First-principles data

According to r²SCAN+rVV10, La4RuCl5 in C2/m has a mean Bader basin volume V_Bader of La of 24.7 Å^3, a mean Bader basin volume V_Bader of Ru of 34.1 Å^3 and a mean Bader basin volume V_Bader of Cl of 31.7 Å^3.
At the r²SCAN+rVV10 level, SnTe2 in I4/mmm shows a mean Bader basin volume V_Bader of Sn of 25.0 Å^3 and a mean Bader basin volume V_Bader of Te of 34.6 Å^3.
According to r²SCAN, Tl4Ca3F10 in I4/mmm has a mean Bader basin volume V_Bader of Tl of 29.8 Å^3, a mean Bader basin volume V_Bader of Ca of 11.1 Å^3 and a mean Bader basin volume V_Bader of F of 15.8 Å^3.
At the r²SCAN level, CaRhPd2Ga4 in R-3m shows a mean Bader basin volume V_Bader of Ca of 15.1 Å^3, a mean Bader basin volume V_Bader of Rh of 16.6 Å^3, a mean Bader basin volume V_Bader of Pd of 20.4 Å^3 and a mean Bader basin volume V_Bader of Ga of 16.9 Å^3.
At the r²SCAN level, RhPd2Pt5 in Fmmm shows a mean Bader basin volume V_Bader of Rh of 13.6 Å^3, a mean Bader basin volume V_Bader of Pd of 13.8 Å^3 and a mean Bader basin volume V_Bader of Pt of 15.9 Å^3.
According to r²SCAN+U, GeVF4 in Pmn21 has a mean Bader basin volume V_Bader of Ge of 16.6 Å^3, a mean Bader basin volume V_Bader of V of 11.3 Å^3 and a mean Bader basin volume V_Bader of F of 13.7 Å^3.
At the r²SCAN level, huttonite (ThSiO4) shows a mean Bader basin volume V_Bader of Th of 16.9 Å^3, a mean Bader basin volume V_Bader of Si of 2.8 Å^3 and a mean Bader basin volume V_Bader of O of 13.7 Å^3.
According to r²SCAN, BiHfIrO6 in P-31c has a mean Bader basin volume V_Bader of Bi of 17.7 Å^3, a mean Bader basin volume V_Bader of Hf of 10.0 Å^3, a mean Bader basin volume V_Bader of Ir of 11.5 Å^3 and a mean Bader basin volume V_Bader of O of 13.6 Å^3.
At the r²SCAN level, LaPtO3 in P21/m shows a mean Bader basin volume V_Bader of La of 17.7 Å^3, a mean Bader basin volume V_Bader of Pt of 18.5 Å^3 and a mean Bader basin volume V_Bader of O of 12.1 Å^3.
At the r²SCAN level, Ag7SeS3 in Cm shows a mean Bader basin volume V_Bader of Ag of 19.6 Å^3, a mean Bader basin volume V_Bader of Se of 25.2 Å^3 and a mean Bader basin volume V_Bader of S of 21.6 Å^3.
At the r²SCAN+rVV10 level, Cs2HgSe2 in Pbam shows a mean Bader basin volume V_Bader of Cs of 39.3 Å^3, a mean Bader basin volume V_Bader of Hg of 38.5 Å^3 and a mean Bader basin volume V_Bader of Se of 41.2 Å^3.
According to r²SCAN, Y3Pd7Ga4 in C2/m has a mean Bader basin volume V_Bader of Y of 15.1 Å^3, a mean Bader basin volume V_Bader of Pd of 20.2 Å^3 and a mean Bader basin volume V_Bader of Ga of 15.4 Å^3.
According to r²SCAN, Hf3Ni2Pt2As4 in Pm has a mean Bader basin volume V_Bader of Hf of 13.3 Å^3, a mean Bader basin volume V_Bader of Ni of 12.5 Å^3, a mean Bader basin volume V_Bader of Pt of 21.1 Å^3 and a mean Bader basin volume V_Bader of As of 19.9 Å^3.
At the r²SCAN level, Pd9CuSb2 in P4/mmm shows a mean Bader basin volume V_Bader of Pd of 15.7 Å^3, a mean Bader basin volume V_Bader of Cu of 11.8 Å^3 and a mean Bader basin volume V_Bader of Sb of 16.8 Å^3.
According to r²SCAN, SrZn3Ge2 in C2/m has a mean Bader basin volume V_Bader of Sr of 19.6 Å^3, a mean Bader basin volume V_Bader of Zn of 16.0 Å^3 and a mean Bader basin volume V_Bader of Ge of 25.5 Å^3.
According to r²SCAN, TiTaNbRh in F-43m has a mean Bader basin volume V_Bader of Ti of 10.2 Å^3, a mean Bader basin volume V_Bader of Ta of 16.1 Å^3, a mean Bader basin volume V_Bader of Nb of 17.3 Å^3 and a mean Bader basin volume V_Bader of Rh of 20.8 Å^3.
According to r²SCAN, NdVGe3 in P63/mmc has a mean Bader basin volume V_Bader of Nd of 19.4 Å^3, a mean Bader basin volume V_Bader of V of 11.7 Å^3 and a mean Bader basin volume V_Bader of Ge of 21.7 Å^3.
According to r²SCAN, Ca3LaS4 in Cmmm has a mean Bader basin volume V_Bader of Ca of 13.5 Å^3, a mean Bader basin volume V_Bader of La of 21.9 Å^3 and a mean Bader basin volume V_Bader of S of 31.8 Å^3.
According to r²SCAN+rVV10, CuGaTe2 in R3m has a mean Bader basin volume V_Bader of Cu of 16.8 Å^3, a mean Bader basin volume V_Bader of Ga of 18.9 Å^3 and a mean Bader basin volume V_Bader of Te of 36.3 Å^3.
According to r²SCAN+rVV10, AgCu2SnTe4 in I-42m has a mean Bader basin volume V_Bader of Ag of 24.3 Å^3, a mean Bader basin volume V_Bader of Cu of 16.8 Å^3, a mean Bader basin volume V_Bader of Sn of 26.4 Å^3 and a mean Bader basin volume V_Bader of Te of 36.3 Å^3.
At the r²SCAN level, Pt2AuB2 in I4/mmm shows a mean Bader basin volume V_Bader of Pt of 17.3 Å^3, a mean Bader basin volume V_Bader of Au of 18.5 Å^3 and a mean Bader basin volume V_Bader of B of 5.5 Å^3.
At the r²SCAN level, NiPt3Al in Cmcm shows a mean Bader basin volume V_Bader of Ni of 10.2 Å^3, a mean Bader basin volume V_Bader of Pt of 18.3 Å^3 and a mean Bader basin volume V_Bader of Al of 4.7 Å^3.
At the r²SCAN+rVV10 level, HfTe2 in R-3m shows a mean Bader basin volume V_Bader of Hf of 14.8 Å^3 and a mean Bader basin volume V_Bader of Te of 40.2 Å^3.
According to r²SCAN+rVV10, Cd(SeH)Br in C2/m has a mean Bader basin volume V_Bader of Cd of 21.4 Å^3, a mean Bader basin volume V_Bader of H of 7.7 Å^3, a mean Bader basin volume V_Bader of Se of 33.8 Å^3 and a mean Bader basin volume V_Bader of Br of 38.8 Å^3.
At the r²SCAN+rVV10 level, cubic CsSnI3 in Pm-3m shows a mean Bader basin volume V_Bader of Cs of 46.1 Å^3, a mean Bader basin volume V_Bader of Sn of 23.4 Å^3 and a mean Bader basin volume V_Bader of I of 53.8 Å^3.
According to r²SCAN, La5CuPb3 in P63/mcm has a mean Bader basin volume V_Bader of La of 26.6 Å^3, a mean Bader basin volume V_Bader of Cu of 25.4 Å^3 and a mean Bader basin volume V_Bader of Pb of 44.0 Å^3.
According to r²SCAN+U+rVV10, CoSeO3·H2O in P21/c has a mean Bader basin volume V_Bader of Co of 9.3 Å^3, a mean Bader basin volume V_Bader of H of 1.7 Å^3, a mean Bader basin volume V_Bader of Se of 15.6 Å^3 and a mean Bader basin volume V_Bader of O of 14.2 Å^3.
According to r²SCAN+rVV10, C11H17NO in C2 has a mean Bader basin volume V_Bader of C of 9.9 Å^3, a mean Bader basin volume V_Bader of H of 6.4 Å^3, a mean Bader basin volume V_Bader of O of 15.7 Å^3 and a mean Bader basin volume V_Bader of N of 9.6 Å^3.
At the r²SCAN level, Ti4WBi2 in I4/mcm shows a mean Bader basin volume V_Bader of Ti of 12.8 Å^3, a mean Bader basin volume V_Bader of W of 24.9 Å^3 and a mean Bader basin volume V_Bader of Bi of 35.7 Å^3.
At the r²SCAN level, Ba2Pd4InGe3 in P-4m2 shows a mean Bader basin volume V_Bader of Ba of 24.8 Å^3, a mean Bader basin volume V_Bader of Pd of 22.0 Å^3, a mean Bader basin volume V_Bader of In of 20.5 Å^3 and a mean Bader basin volume V_Bader of Ge of 20.0 Å^3.
At the r²SCAN level, ZrO2 in P42/nmc shows a mean Bader basin volume V_Bader of Zr of 9.9 Å^3 and a mean Bader basin volume V_Bader of O of 12.0 Å^3.
At the r²SCAN level, K3Na2BiF9 in P-3m1 shows a mean Bader basin volume V_Bader of K of 21.1 Å^3, a mean Bader basin volume V_Bader of Na of 7.5 Å^3, a mean Bader basin volume V_Bader of Bi of 14.6 Å^3 and a mean Bader basin volume V_Bader of F of 17.6 Å^3.